DFT results

| Formula | Symmetry | System | Method | Remark | Result |
|---|---|---|---|---|---|
| Mn1 Ni2 Pd1 | P4/mmm | neutral nickel monovacancy, 32-atom cell, chemical potentials of the pure elements | r2SCAN meta-GGA | - | formation enthalpy 1.58 eV |
| Al3 B2 P5 | R3m | neutral boron monovacancy (site 2 of 2), periodic cell with 30 atoms | RS-DDH | doubtful: the moment doesn't fit the electron count, so bands are partly filled on this k-mesh | theoretical width of the largest electronic gap close to EF 0.354 eV; theoretical E_LUMO − E_HOMO 0.000 eV; total spin magnetic moment of the cell 1.995 μ_B; maximum site-projected spin moment 0.228 μ_B |
| Ni1 Pd2 | I4/mmm | - | DFT (PBEsol) | - | elastic constant C12 127.4 GPa; elastic constant C13 183.5 GPa; elastic constant C33 251.9 GPa; elastic constant C44 115.5 GPa; maximum site-projected spin moment 0.909 μ_B; Poisson's ratio (Voigt–Reuss–Hill average) 0.337 |
| Ga1 N6 Sc3 Y2 | C2/m | - | HSE06 hybrid DFT | - | V/N 12.2 Å3/atom |
| (010)-oriented Sb5 Sc6 Se1 surface | C2/m | 6.1 Å thick | SOGGA | doubtful: it includes the strain energy of another functional's geometry | surface energy per unit area 1.26 J/m^2 |
| Fe2 Ni1 P1 | I-4 | - | DFT (PBEsol) | - | formation energy per atom -0.47 eV/atom |
| stishovite (silicon dioxide) | P4_2/mnm | (101) surface plane, 9.0 Å thick | HSE06 hybrid DFT | - | mean nearest-neighbour distance 1.673 angstrom; film thickness (nucleus to nucleus) 8.394 angstrom; min. internuclear distance 1.616 angstrom |
| F5 O1 Ti1 Tl3 | P1 | niobium substitutional on titanium, site fraction 1/4 | r2SCAN meta-GGA | - | substitution energy E_sub 2.20 eV |